First-principles data

According to r2SCAN+rVV10, MgV2O2F8 (C2/m, monoclinic) (at 300 K) has a median free path (heat carriers) of 7.7 nm, a median speed (heat carriers) of 2.4 km/s and a median lifetime (heat carriers) of 2.8 ps. According to r2SCAN, Sr3Y2Ge3O12 (Ia-3d) (at 600 K) has a median free path (heat carriers) of 18 nm, a median speed (heat carriers) of 3.0 km/s and a median lifetime (heat carriers) of 4.7 ps.